r2SCAN gives Y3Ga2 (space group I4/mcm) a volume of 25.2 Å³ per atom.
r²SCAN+rVV10 predicts that BaSb₂ (space group P2₁/m) has a field gradient Vzz (Ba) of 3.40 ×10²¹ V/m², a field gradient's asymmetry (Ba) of 0.32, a quadrupole coupling size (Ba) of 19.4 MHz and a highest NQR line (Ba) of 9.87 MHz.
r2SCAN predicts that BaCuTiS₃ (space group Cmcm) has a mean electron effective mass of 1.10 electron masses.
HSE06 gives RaLaCoIrO6 (space group P1) a sizes of the largest moments within atomic spheres (Co) of 2.62 μB, a sizes of the largest moments within atomic spheres (Ir) of 0.86 μB and a sizes of the largest moments within atomic spheres (O) of 0.16 μB.
r2SCAN predicts that Hf₄SnGe (space group P4/mcc) has a plasma frequency of 3.37 eV, a rms Fermi velocity of 5.00 ×10⁵ m/s, a resistivity times mean free path of 23.2 ×10⁻¹⁶ Ω m², a lowest plasma frequency of 2.60 eV, a highest plasma frequency of 4.54 eV and a resistivity times mean free path along best axis of 13.8 ×10⁻¹⁶ Ω m².
r2SCAN gives SrPtAs₂ (space group Cmcm) a width of hyperbolic range of 0.00 eV and a mean interband ε2 from 800 to 2500 nm of 28.
r2SCAN gives RbGaSiO₄ (space group P31c) an electron mass (in the ab plane) of 0.46 m_e and an electron mass (along c) of 0.48 m_e.
r²SCAN+rVV10 predicts that C₂₈H₂₀N₂O₄ (space group P1̄) has a volume of 9.8 Å³ per atom.
r2SCAN gives Ti (space group Ibam) a colour CIELAB (L*) of 82, a colour CIELAB (a*) of 1, a colour CIELAB (b*) of 2 and a colour CIELAB (C*) of 2.
r2SCAN gives Ti₂AuN MAX phase a volume of 13.3 Å³ per atom.
r2SCAN predicts that ZrW₅Mo₆ (space group Immm) has a plasma frequency of 5.91 eV, a rms Fermi velocity of 7.12 ×10⁵ m/s, a resistivity times mean free path of 10.8 ×10⁻¹⁶ Ω m², a lowest plasma frequency of 5.67 eV, a highest plasma frequency of 6.09 eV and a resistivity times mean free path along best axis of 10.1 ×10⁻¹⁶ Ω m².
r2SCAN gives BaIn2 (space group Imma) a mean Bader basin volume (Ba) of 30.3 Å³ and a mean Bader basin volume (In) of 33.7 Å³.